DFT results

Task: estimate the HSE result for an O-site vacancy adjacent to Ge substituting for Y in C-type yttrium oxide (charge 0, spin 1/2, on the Y site with 6 O at a mean 2.28 Å, about C1 symmetry, nucleus: O with 3 Y at 2.14 to 2.23 Å, 3.0 Å from the atom with the most spin) (remark: this charge is never the stable one).
Answer: N_p↑ − N_p↓ in the atom's PAW sphere 0.029 electrons